Simulation summary

With r²SCAN, we obtain for SiGe (F-43m) with Be on 3.12% of the Si sites (7.3×10²⁰ cm⁻³) (ordered alloy, periodic array of neutral dopants, at the undoped r2SCAN lattice, site symmetry -43m) (remark: not checked against measurements) a mean NN distance dNN of Be of 2.262 Å, a Be off-center displacement of 0.00 Å and an average nearest-neighbor distance of the replaced atom in the undoped crystal of 2.402 Å.